TmIrGe (No. 62), 193Ir Mössbauer spectrum by r2SCAN meta-GGA -> quadrupole splitting (Ir) 2.49 mm/s, field gradient Vzz (Ir) 14.0 ×10²¹ V/m², field gradient's asymmetry (Ir) 1
Ac₂PtZn₃ (No. 25) by r2SCAN meta-GGA -> width of hyperbolic range 0.00 eV
UI2Cl (Cmcm) by r²SCAN+rVV10 shifted to the HSE06 gap -> direct absorption at 589 nm 11 per μm
Co2NiGa4 (I4/mmm) by r²SCAN + SOC -> magnetic anisotropy constant -0.45 MJ/m³, magnetic anisotropy energy -0.13 meV per magnetic atom
In₀.₅₆₂₅Ga₀.₄₃₇₅P₀.₃₇₅Sb₀.₆₂₅/GaSb heterostructure (substrate: GaSb(001)) by HSE06 + SOC -> electron barrier from the first layer into the second 0.274 eV, calculated first layer's gap 0.551 eV
Hf₃NiAu₂Zn₃ (No. 189), 197Au Mössbauer spectrum by r2SCAN meta-GGA -> quadrupole splitting (Au) 2.61 mm/s, field gradient Vzz (Au) 24.6 ×10²¹ V/m², field gradient's asymmetry (Au) 0.00
FeNi₂Pt₆ (No. 69) by r²SCAN + SOC -> magnetic anisotropy constant 1.45 MJ/m³, magnetic anisotropy energy 0.38 meV per magnetic atom, magnetic anisotropy field 5.2 T, magnetic hardness parameter 1.93, bound on the energy product 97 kJ/m³
Zr₃Pt₂AuAl₃ (No. 189), 197Au Mössbauer spectrum by r2SCAN meta-GGA -> quadrupole splitting (Au) -0.94 mm/s, field gradient Vzz (Au) -8.89 ×10²¹ V/m², field gradient's asymmetry (Au) 0.00
YMg(100) [Pm3̄m] on top of ZnGa₂O₄(100) [Fd3̄m] by r²SCAN+rVV10 (remark: this method failed a lab check: work of separation) -> work of separation 3.49 J/m²
FeCo₃Pt₄ (No. 51) by r2SCAN meta-GGA -> field gradient Vzz (Fe) -0.90 ×10²¹ V/m², field gradient's asymmetry (Fe) 0.52
GeSiS₃ (No. 14), electrons as charge carriers by HSE06 + SOC -> Seebeck coefficient at 600 K (doping 1e+21 per cm³) -43 μV/K
RbNa₂BO₃ (No. 59), Pr_Na by HSE06 hybrid DFT (remark: further charges may be stable; 4f levels left out) -> transition level below conduction band (+1/0) 0.24 eV
Y2SnC (R-3m) by r2SCAN meta-GGA -> daylight through a 10 nm film 33 %
Ag₂W₂O₇ (No. 2), Ta_W, Wyckoff position 2i (0.23, 0.79, 0.05), chemical potentials set by the decomposition products by r²SCAN with HSE06 band edges (remark: further charges may be stable) -> formation energy with Fermi level at valence band top (charge +1) 2.10 eV, formation energy with Fermi level at valence band top (charge 0) 1.32 eV, formation energy with Fermi level at valence band top (charge -1) 1.99 eV
CaLaSb (No. 139), 121Sb Mössbauer spectrum by r²SCAN+rVV10 -> quadrupole coupling (Sb) 0.38 mm/s, field gradient Vzz (Sb) -0.87 ×10²¹ V/m²
Sr₂Ir₃AuGa₄ (No. 115), 197Au Mössbauer spectrum by r2SCAN meta-GGA -> quadrupole splitting (Au) 2.66 mm/s, field gradient Vzz (Au) 25.1 ×10²¹ V/m², field gradient's asymmetry (Au) 0.00
Y₃IrO (No. 63) by r2SCAN meta-GGA -> electrons outside the atoms per formula unit 0.08
LaAuOTe (Cmme) by r2SCAN meta-GGA -> rms displacement along one axis at 0 K (La) 0.034 Å, rms displacement along one axis at 0 K (Au) 0.043 Å, rms displacement along one axis at 0 K (O) 0.059 Å, rms displacement along one axis at 0 K (Te) 0.039 Å
monteponite (CdO), S_O by r²SCAN with HSE06 band edges (remark: further charges may be stable) -> transition level above valence band (+2/0) 0.01 eV, transition level below conduction band (+2/0) 0.89 eV
amorphous Si0.7Ba0.3O1.03N0.44 on monolayer MoSe2 by r²SCAN with hybrid band edges (remark: a learned potential made the glass; this method failed its lab check) -> hole barrier 1.118 eV
MnFeP₄O₁₂ (No. 15), temp. 300 K by r²SCAN+U -> frequency below which heat is carried (50%) 86 cm-1, frequency below which heat is carried (90%) 250 cm-1
Fr₂N₂Br (No. 12) by HSE06 hybrid DFT -> calculated band gap 1.33 eV
Sr₄BiAsO (No. 107) by HSE06 + SOC -> undoped Seebeck coefficient with scattering by density of states (600 K) -559 μV/K, undoped Seebeck coefficient with scattering by density of states (900 K) -357 μV/K
Sr2Pd3AuBi4 (P-4m2) by r²SCAN+rVV10 -> field gradient Vzz (Au) -1.31 ×10²¹ V/m², field gradient's asymmetry (Au) 0.00
CaRuIrP₂ (No. 119) by r2SCAN meta-GGA -> quadrupole coupling size (Ru) 27.1 MHz, highest NQR line (Ru) 8.12 MHz, field gradient Vzz (Ir) 0.69 ×10²¹ V/m², field gradient's asymmetry (Ir) 0.00, quadrupole coupling size (Ir) 13.7 MHz, highest NQR line (Ir) 6.84 MHz
Ba₂InO₃F (No. 129), Mg_In, under the most favorable growth conditions for the defect by r²SCAN with HSE06 band edges (remark: further charges may be stable) -> formation energy with Fermi level in mid gap -0.30 eV
MnBrCl₂ (No. 12) by r²SCAN + SOC -> orbital moments (spins along [−0.94 0 1], Mn) 0.008 μB, orbital moments (spins along [0.94 0 1], Mn) 0.013 μB
Sr₂CrF₈ (No. 12) by r²SCAN + SOC -> orbital moments (spins along [−0.61 0 1], Cr) -0.053 μB, orbital moments (spins along [0.42 0 1], Cr) -0.036 μB
LuBi₃O₆ (No. 148), Bi_Lu, on the 3a site, fractional coordinates 0, 0, 0 by r²SCAN with HSE06 band edges (remark: further charges may be stable) -> classical barrier to nonradiative capture (electron capture at charge +2) 0.17 eV, emission peak if radiative (electron capture at charge +2) 0.84 eV
Ir₂S₃ (No. 60), vanadium dopant on an Ir site by HSE06 hybrid DFT -> transition level above valence band (0/-1) 0.74 eV, transition level below conduction band (0/-1) 1.04 eV
Cu₂VS₄ (No. 111) by r²SCAN+rVV10 -> calculated band gap 0.00 eV
AgMnO₄ (No. 14) by r²SCAN + SOC (remark: The undoped crystal's own electrons and holes change the coefficient by 10 μV/K or more up to 10¹⁸ per cm³ at 600 K and up to 10²⁰ at 900 K, and the second set's often at heavier doping and lower temperature too. Those values hang on the gap, and on giving electrons and holes the same relaxation time. r2SCAN usually makes a gap too narrow. HSE06 gives these bands a gap of 1.41 eV) -> undoped Seebeck coefficient (best conducting, 300 K) 418 μV/K, undoped Seebeck coefficient (second, 900 K) -16 μV/K, undoped Seebeck coefficient (third, 300 K) 223 μV/K